Simulation summary

1. Ba4NdMn3O12 (R-3m, #166): r²SCAN+U shortest Mn–O distance 1.81 Å, shortest Nd–O distance 2.30 Å, shortest Ba–O distance 2.78 Å
2. ordered ZnSn0.5Ge0.5N2 (I-4, #82): r²SCAN shortest Ge–N distance 1.87 Å, shortest Zn–N distance 2.03 Å, shortest Sn–N distance 2.06 Å
3. HgAl2Te4 (I-4, #82): r²SCAN+rVV10 shortest Al–Te distance 2.63 Å, shortest Hg–Te distance 2.83 Å
4. Bi3ScO6 (R-3, #148): r²SCAN shortest Sc–O distance 2.12 Å, shortest Bi–O distance 2.13 Å
5. rhombohedral MoB2: r²SCAN first-neighbor distance r(B–B) 1.74 Å, shortest Mo–B distance 2.21 Å
6. La3GeS6 (Cmc2_1, #36): r²SCAN+rVV10 shortest Ge–S distance 2.31 Å, shortest La–S distance 2.81 Å
7. Nd2Cu(SO4)2(TeO3)2 (P-1, #2): r²SCAN shortest S–O distance 1.46 Å, shortest Te–O distance 1.89 Å, shortest Cu–O distance 1.94 Å, shortest Nd–O distance 2.39 Å
8. Cr3Ti4(PO4)6 (P-1, #2): r²SCAN+U shortest P–O distance 1.50 Å, shortest Ti–O distance 1.86 Å, shortest Cr–O distance 1.97 Å
9. MnSO3 (R-3, #148): r²SCAN+U shortest S–O distance 1.54 Å, shortest Mn–O distance 2.15 Å
10. Cu2Fe5(PO4)6 (P-1): r²SCAN+U shortest P–O distance 1.50 Å, shortest Fe–O distance 1.86 Å, shortest Cu–O distance 1.92 Å
11. MnSiF6 (R-3, #148): r²SCAN+U shortest Si–F distance 1.69 Å, shortest Mn–F distance 2.12 Å
12. Ca2Ga2SiO6(OH)2 (I-42m, #121): r²SCAN shortest H–O distance 0.96 Å, shortest Si–O distance 1.63 Å, shortest Ga–O distance 1.82 Å, shortest Ca–O distance 2.30 Å
13. Mg2ZrO4 (C2/m, #12): r²SCAN shortest Mg–O distance 1.96 Å, shortest Zr–O distance 2.08 Å
14. K4W2OCl10 (I4/mmm, #139): r²SCAN+U+rVV10 shortest W–O distance 1.87 Å, shortest W–Cl distance 2.41 Å, shortest K–Cl distance 3.18 Å
15. Ba2MgIrO6 (Fm-3m, #225): r²SCAN shortest Ir–O distance 1.94 Å, shortest Mg–O distance 2.10 Å, shortest Ba–O distance 2.86 Å
16. Ca6In2O (Fm-3m, #225): r²SCAN shortest Ca–O distance 2.39 Å, shortest Ca–In distance 3.52 Å
17. SrAg2GeSeS3 (P1): r²SCAN shortest Ge–S distance 2.22 Å, shortest Ge–Se distance 2.36 Å, shortest Ag–S distance 2.47 Å, shortest Sr–S distance 3.16 Å
18. ErPd3S4 (Pm-3n, #223): r²SCAN shortest Pd–S distance 2.35 Å, shortest Er–S distance 2.88 Å
19. Au3NbTe4 (P-43m, #215): r²SCAN+rVV10 shortest Au–Te distance 2.70 Å, shortest Nb–Te distance 2.73 Å
20. B2 FeCo (Pm-3m): r²SCAN shortest Fe–Co distance 2.46 Å
21. huntite-type NdFe3(BO3)4: r²SCAN+U shortest B–O distance 1.37 Å, shortest Fe–O distance 1.97 Å, shortest Nd–O distance 2.41 Å
22. IrSbS4 (C2/m, #12): r²SCAN+rVV10 shortest Ir–S distance 2.37 Å, shortest Sb–S distance 2.51 Å
23. SrZn2Ti2O7 (Imm2, #44): r²SCAN shortest Ti–O distance 1.79 Å, shortest Zn–O distance 2.00 Å, shortest Sr–O distance 2.51 Å
24. Sc2O2Se (P6_3/mmc, #194): r²SCAN shortest Sc–O distance 2.13 Å, shortest Sc–Se distance 2.81 Å
25. NbRhP (Pnma, #62): r²SCAN shortest Rh–P distance 2.36 Å, shortest Nb–P distance 2.57 Å
26. Cu2HgSiTe3S (Cm): r²SCAN+rVV10 shortest Si–S distance 2.16 Å, shortest Cu–S distance 2.27 Å, shortest Si–Te distance 2.54 Å, shortest Hg–S distance 2.75 Å
27. CaIn2F8 (C2/m, #12): r²SCAN shortest In–F distance 2.02 Å, shortest Ca–F distance 2.16 Å
28. CaY2Te4 (P2/m): r²SCAN+rVV10 shortest Y–Te distance 3.03 Å, shortest Ca–Te distance 3.11 Å
29. Zn2VO4 (P4_122, #91): r²SCAN+U shortest V–O distance 1.88 Å, shortest Zn–O distance 1.96 Å
30. β-TeO2 (Pbca): r²SCAN+rVV10 shortest Te–O distance 1.92 Å
31. Pr2O2S (P-3m1, #164): r²SCAN shortest Pr–O distance 2.40 Å, shortest Pr–S distance 3.02 Å
32. pyrochlore Bi2Zr2O7: r²SCAN shortest Zr–O distance 2.10 Å, shortest Bi–O distance 2.32 Å